Calculated properties

A surface Ta atom (bonded to H and 10 Ta, and to C of the adsorbate; 0.1 Å above the adsorbate-free surface's top heavy atom; one of 2 alike) beside the adsorbed product of the step OMe* → H2C=O* + H* (earlier: OMe is adsorbed alone) on bare Ta(110) slab (at a coverage of 0.81/nm²) was studied in PBEsol ΔSCF on r2SCAN+rVV10 geometries (remark: the product may have lower forms), where its core-level Ta 4f7/2 binding energy (from the Fermi level, calibrated to one measured line) equals 22.03 eV and its core-level Ta 4f7/2 binding-energy shift (relative to the substrate's own line) equals 0.46 eV.